Computed values

Ca₂CuO₃ (Immm), Cu 2p core electrons, reference: copper, in space group 225 / r2SCAN (remark: Divalent Cu's line probably comes out about 2 eV too low, so even the shift's sign may be wrong) / binding energy relative to the valence band maximum 932.04 eV / core-level shift -0.66 eV / final-state contribution to the core-level shift -0.93 eV
K₂TiSeS₂ (Cmcm) / r2SCAN+rVV10 shifted to the HSE06 gap / calculated offset of the absorption onset above the band gap 0.07 eV / direct absorption coefficient at 589 nm 4.1 per μm
CaSe₂O₅ (Pbcn), for T = 300 K / r2SCAN / lattice thermal conductivity 1.1 W/mK / monoisotopic lattice thermal conductivity 1.1 W/mK / lattice thermal conductivity at a grain size of 100 nm 0.97 W/mK / lattice thermal diffusivity αL 0.54 mm²/s / heat-capacity-weighted anharmonic phonon linewidth as a percentage of frequency 3.9
SrNb₂O₄ (Pbcm) / HSE06 + SOC / σ/τ (undoped, 900 K) 6.4e-05 ×10¹⁸ per Ω m s
Ba2Ni2Au (Immm) / r2SCAN / principal EFG component Vzz at the Au site -35.6 ×10²¹ V/m² / asymmetry parameter of the electric field gradient at Au 0.69 / abs(CQ) for Au 471 MHz / highest Au NQR frequency 254 MHz
Au2GeTe3 (Cmc21) / r2SCAN+rVV10 / principal EFG component Vzz at the Au site 7.91 ×10²¹ V/m² / asymmetry parameter of the electric field gradient at Au 0.54 / abs(CQ) for Au 105 MHz / highest Au NQR frequency 54.8 MHz
SrCa(CO₃)₂ (Pmc2₁), for T = 300 K / r2SCAN / lattice thermal conductivity 1.8 W/mK / monoisotopic lattice thermal conductivity 1.8 W/mK / lattice thermal conductivity at a grain size of 100 nm 1.6 W/mK / lattice thermal diffusivity αL 0.81 mm²/s / heat-capacity-weighted anharmonic phonon linewidth as a percentage of frequency 3.3
bilayer with GaTe on top of PbI₂ / HSE06 with a spin-orbit shift / calculated Eg(PbI₂) 2.450 eV / calculated Eg(GaTe) 2.105 eV
Dy₂AuAl₆Si₄ (R3̄m) / r2SCAN / principal EFG component Vzz at the Au site 8.02 ×10²¹ V/m² / asymmetry parameter of the electric field gradient at Au 0.00 / abs(CQ) for Au 106 MHz / highest Au NQR frequency 53.0 MHz
Ti₅Al₂C₃ (R3̄m), V_Ti (q = 0), Wyckoff position 6c at (0, 0, 0.28), Ti-rich limit / r2SCAN (remark: ends as Al on Ti's site beside a vacancy of Al) / E_f 4.45 eV
CoIrAl₂ (P4/mmm) / r2SCAN / principal EFG component Vzz at the Co site 0.27 ×10²¹ V/m² / abs(CQ) for Co 2.74 MHz / highest Co NQR frequency 0.587 MHz / principal EFG component Vzz at the Ir site -1.91 ×10²¹ V/m² / asymmetry parameter of the electric field gradient at Ir 0.00
MgMnO₂ (Fd3̄m) / r2SCAN / mean-field critical temperature 102 K / Weiss constant θ -300 K / magnon bandwidth 22 meV / spin-wave velocity along the fastest direction 4.1 km/s / smallest spin wave velocity 2.9 km/s
MnNiIrGa (I4̄m2) / r2SCAN / principal EFG component Vzz at the Ir site 10.8 ×10²¹ V/m² / asymmetry parameter of the electric field gradient at Ir 0.00 / abs(CQ) for Ir 213 MHz / highest Ir NQR frequency 107 MHz
LiBa2ReN4 (P21/m), Re vacancy / r2SCAN with HSE06 band edges / (2+/3+) CTL above the VBM 1.39 eV / (2+/3+) CTL below the CBM 1.44 eV / (0/+) CTL above the VBM 2.77 eV
Na₂PdIrF₈ (P1̄) / r2SCAN / principal EFG component Vzz at the Ir site -25.9 ×10²¹ V/m² / asymmetry parameter of the electric field gradient at Ir 0.12
BaPdGaAl (R3m) / r2SCAN / daylight transmission at 10 nm thickness 47 %
Ba6IrP2Br3 (C2/m) / r2SCAN+rVV10 / principal EFG component Vzz at the Ir site 0.142 ×10²¹ V/m² / asymmetry parameter of the electric field gradient at Ir 0.78 / abs(CQ) for Ir 2.80 MHz / highest Ir NQR frequency 1.54 MHz
CsMnSe2 (C2/c) / r2SCAN + SOC / local orbital moment on Mn with [0.04 1 0.04] as the spin quantisation axis 0.030 μB / local orbital moment on Mn with [1 −0.01 0.55] as the spin quantisation axis 0.032 μB
Nb₂AuAl (I4/mmm) / r2SCAN / abs(CQ) for Au 306 MHz / highest Au NQR frequency 153 MHz
SrAu₄In₄ (P4₂/nmc) / r2SCAN / abs(CQ) for Au 168 MHz / highest Au NQR frequency 85.3 MHz
normal spinel MgAl₂O₄, substitutional vanadium impurity at the Mg site / r2SCAN with HSE06 band edges / E_ZPL (electron capture, initial charge +2) 4.67 eV / reorganisation energy λ for electron capture by a centre of charge +2 1.33 eV / mean phonon energy of the q → q − 1 electron-capture transition with q = +2 93 meV / Huang–Rhys factor (lower bound) for electron capture in the +2 charge state 14.3 / classical energy barrier to non-radiative electron capture by the defect in charge state +2 2.11 eV / peak photon energy emitted if electron capture by the +2 charge state is radiative 3.35 eV
Sc₈CoAg₂ (C2/m) / r2SCAN / spin stiffness D 516 meV Å² / exchange stiffness constant 0.79 pJ/m
FeRu2Ir (Pnma) / r2SCAN / principal EFG component Vzz at the Ir site 2.46 ×10²¹ V/m² / asymmetry parameter of the electric field gradient at Ir 0.01 / abs(CQ) for Ir 48.6 MHz / highest Ir NQR frequency 24.3 MHz
SrP₈N₁₄ (Cmcm), hole transport / r2SCAN + SOC / Seebeck coefficient at 900 K and a carrier concentration of 1e+18 cm⁻³ 740 uV/K / Seebeck coefficient at 900 K and a carrier concentration of 1e+19 cm⁻³ 542 uV/K / Seebeck coefficient at 900 K and a carrier concentration of 1e+20 cm⁻³ 344 uV/K / Seebeck coefficient at 900 K and a carrier concentration of 1e+21 cm⁻³ 150 uV/K